Calculated properties

Crystal & Space group & Theory & Work function [eV] \\
\hline
cubic Pd$_{2}$CuSb(221) slab & Fm$\bar{3}$m & r²SCAN & 4.56 \\
hexagonal Ba$_{3}$NTe(21$\bar{3}$0) slab & P6$_{3}$/mmc & r²SCAN & 2.33 \\